Computed values

Task: estimate the r2SCAN-D4/SMD//B3LYP-D4 with no outer waters and a literature proton hydration energy result for the ionization equilibrium [Al(C6H6O7)(H2O)3]⁺ ⇌ H⁺ + [Al(C6H5O7)(H2O)3] in aqueous media (ligand, in any protonation state: citrate) (remark: the same calculation in ωB97M-V/SMD missed its lab check; the method's mean absolute error on like measurements is 4.0 log units).
Answer: pKa at 25 °C -0.6

Task: estimate the ωB97M-V/SMD//B3LYP-D4 with no outer waters and a literature proton hydration energy result for the aqueous equilibrium [Ga(C2H3O2)(H2O)5]²⁺ ⇌ [Ga(C2H3O2)(OH)(H2O)4]⁺ + H⁺ (ligand, in any protonation state: acetate) (remark: this method missed its lab check; the method's mean absolute error on like measurements is 4.1 log units).
Answer: pKa at 25 °C -1.9 and standard Gibbs energy of reaction at 25 °C -10.8 kJ/mol

Q: What does ωB97M-V/C-PCM//B3LYP-D4 with no outer waters and a literature proton hydration energy give for the aqueous-phase deprotonation step [NbO(H3SiO4)(OH)2(H2O)2] → [NbO(H3SiO4)(OH)3(H2O)]⁻ + H⁺ (ligand, in any protonation state: silicate) (remark: the same calculation in ωB97M-V/SMD missed its lab check)?
A: The pKa at 25 °C is 5.8.

Q: What does r2SCAN-D4/SMD//B3LYP-D4 with no outer waters and a literature proton hydration energy give for the ionization of aqueous H3PO2 to H2PO2⁻ and H⁺ (ligand, in any protonation state: hypophosphite) (remark: the same calculation in ωB97M-V/SMD missed its lab check; the method's mean absolute error on like measurements is 3.4 log units)?
A: The pKa at 25 °C is 2.8.

Task: estimate the ωB97M-V/SMD//B3LYP-D4 with no outer waters and a literature proton hydration energy result for the dissociation of aqueous [Ga(C2H6O7P2)(OH)(H2O)3] into [Ga(C2H5O7P2)(OH)(H2O)2]⁻, H⁺ and H2O (ligand, in any protonation state: 1-hydroxyethane-1,1-diphosphonate) (remark: this method missed its lab check; the method's mean absolute error on like measurements is 4.1 log units).
Answer: pKa at 25 °C 0.4 and standard Gibbs energy of reaction at 25 °C 2.1 kJ/mol

Q: What does LC-ωPBE-D3(BJ)/SMD//B3LYP-D4 with no outer waters and a literature proton hydration energy give for the ionization equilibrium [Pd(NO3)(H2O)3]⁺ ⇌ H⁺ + [Pd(NO3)(OH)(H2O)2] in aqueous media (ligand, in any protonation state: nitrate) (remark: the same calculation in ωB97M-V/SMD missed its lab check; the method's mean absolute error on like measurements is 4.1 log units)?
A: The pKa at 25 °C is 2.9.

Q: What does ωB97M-V/SMD//B3LYP-D4 with no outer waters and a literature proton hydration energy give for the dissociation of aqueous [Cd(OH)2(H2O)3] into [Cd(OH)3(H2O)]⁻, H⁺ and H2O (remark: this method missed its lab check; the method's mean absolute error on like measurements is 4.1 log units)?
A: The pKa at 25 °C is 12.6 and the standard Gibbs energy of reaction at 25 °C is 71.9 kJ/mol.

Task: estimate the ωB97M-V/SMD//B3LYP-D4 with no outer waters and a literature proton hydration energy result for the solution-phase equilibrium [MoO(O2)2(OH)]⁻ ⇄ [MoO2(O2)2]²⁻ + H⁺ (solvent: water) (ligand, in any protonation state: peroxide) (remark: this method missed its lab check; the method's mean absolute error on like measurements is 4.1 log units).
Answer: pKa at 25 °C 11.0 and standard Gibbs energy of reaction at 25 °C 63.1 kJ/mol

Q: What does PBE0-D3(BJ)/SMD//B3LYP-D4 with no outer waters and a literature proton hydration energy give for the aqueous equilibrium [TeO2(OH)]⁻ + H2O ⇌ [TeO2(OH)2]²⁻ + H⁺ (remark: the same calculation in ωB97M-V/SMD missed its lab check; the method's mean absolute error on like measurements is 4.1 log units)?
A: The pKa at 25 °C is 21.6.

Task: estimate the r2SCAN-D4/SMD//B3LYP-D4 with 12 explicit outer waters result for the aqueous equilibrium [As(OH)2(H2O)]⁺ ⇌ [As(OH)3] + H⁺ (remark: the same calculation in ωB97M-V/SMD missed its lab check; the method's mean absolute error on like measurements is 2.6 log units; a structure keeps a stray imaginary mode).
Answer: pKa at 25 °C -3.2

Q: What does r2SCAN-D4/SMD//B3LYP-D4 with 12 explicit outer waters give for the dissociation of [Pb(HO2)(H2O)5]⁺ into [Pb(HO2)(OH)(H2O)2], 2 H2O and H⁺ in aqueous solution (ligand, in any protonation state: peroxide) (remark: the same calculation in ωB97M-V/SMD missed its lab check; the method's mean absolute error on like measurements is 2.6 log units)?
A: The pKa at 25 °C is 5.8.

Q: What does ωB97M-V/SMD//B3LYP-D4 with 12 explicit outer waters give for the aqueous equilibrium [Cu(C2O4)(H2O)4] ⇌ [Cu(C2O4)(OH)(H2O)2]⁻ + H2O + H⁺ (ligand, in any protonation state: oxalate) (remark: this method missed its lab check; the method's mean absolute error on like measurements is 1.6 log units)?
A: The pKa at 25 °C is 8.0 and the standard Gibbs energy of reaction at 25 °C is 45.8 kJ/mol.

Task: estimate the LC-ωPBE-D3(BJ)/SMD//B3LYP-D4 with no outer waters and a literature proton hydration energy result for the aqueous-phase reaction ZnF2(H2O)4 → ZnF2(OH)(H2O)⁻ + 2 H2O + H⁺ (remark: the same calculation in ωB97M-V/SMD missed its lab check; the method's mean absolute error on like measurements is 4.1 log units).
Answer: pKa at 25 °C 6.6

Q: What does ωB97M-V/C-PCM//B3LYP-D4 with no outer waters and a literature proton hydration energy give for the aqueous-phase deprotonation step [SnCl3(OH)(H2O)2] → [SnCl3(OH)2(H2O)]⁻ + H⁺ (remark: the same calculation in ωB97M-V/SMD missed its lab check)?
A: The pKa at 25 °C is -1.7.

Q: What does r2SCAN-D4/SMD//B3LYP-D4 with 12 explicit outer waters give for the aqueous-phase deprotonation step [Sn(OH)4(H2O)2] → [Sn(OH)5(H2O)]⁻ + H⁺ (remark: the same calculation in ωB97M-V/SMD missed its lab check; the method's mean absolute error on like measurements is 2.6 log units)?
A: The pKa at 25 °C is 4.9.

Q: What does r2SCAN-D4/SMD//B3LYP-D4 with 12 explicit outer waters give for the ionization equilibrium [Ru(SO4)(H2O)5]⁺ ⇌ H⁺ + [Ru(SO4)(OH)(H2O)4] in aqueous media (ligand, in any protonation state: sulfate) (remark: the same calculation in ωB97M-V/SMD missed its lab check; the method's mean absolute error on like measurements is 2.6 log units; a structure keeps a stray imaginary mode)?
A: The pKa at 25 °C is 1.6.